Simulation summary

1. a vacancy of Zr in amorphous Ru50Zr50, mean over sites: RPBE on r2SCAN geometries (remark: not checked against measurements; a learned potential made the glass; only 1 site gave a value; sites were chosen for an easy hop of the host's atom) ΔE‡ for a neighboring Zr atom hopping into the vacancy 0.33 eV